Computed values

Task: estimate the PBE result for SmFe₄Ge₂ in Pnnm.
Answer: lattice constant a 6.662 Å, lattice constant b 7.787 Å and lattice constant c 4.100 Å

Task: estimate the PET-OMAD-S (machine-learned potential) result for BaSrBi₆ in P4/mmm (-3% [100] uniaxial strain).
Answer: volume 31.4 Å³ per atom

Q: What does PBE0@PBE give for KNaLi2Se2 in P4mm?
A: The theoretical smallest direct gap is 3.725 eV.

Q: What does WC give for CSi₇ in Cm?
A: The density of states within about 0.2 eV of the Fermi level is 0.069 states/eV per atom.

Task: estimate the r2SCAN result for Ta₂Zr₃MoC₆ in P3m1.
Answer: density of states within about 0.4 eV of the Fermi level 0.289 states/eV per atom

Task: estimate the revPBE result for Ga3PAs2 in P63mc.
Answer: formation energy -0.36 eV per atom

Task: estimate the PBEsol+SOC result for PbFCl-type LaOI in P4/nmm (remark: doubtful: it relaxed to a cell whose proportions differ from the given one's by over 8%).
Answer: elastic constant C44 9.05 GPa and Poisson's ratio (Hill average) 0.191

Task: estimate the PBEsol result for epsilon-FeSi in P2₁3 ((001) in-plane biaxial strain of +0.8%).
Answer: energy relative to the unstrained cell 1.865 meV/atom and mean in-plane stress, positive in tension 3.569 GPa